Simulation summary

Calculations on a van der Waals heterostructure of monolayer InSe on polar monolayer Al₂Te₃ (α-In₂Se₃ structure) ((1×1) on (1×1), polar sheet strained to be commensurate, on flipping its out-of-plane polarisation from away to towards InSe) with rev-vdW-DF2 (remark: not checked against measurements; rough, as the gap is nearly or fully closed; sensitive to the choice of valence shells) yield an area-normalized energy change of 0.44 meV/Å².